Computed values

* SnSb4Se7 (P-3m1): r2SCAN+rVV10 Sn phonon band center 82 cm⁻¹, Sb phonon band center 89 cm⁻¹, Se phonon band center 114 cm⁻¹
* L-antimony(III) oxyfluoride (Pnma): r2SCAN+rVV10 Sb phonon band center 161 cm⁻¹, O phonon band center 428 cm⁻¹, F phonon band center 255 cm⁻¹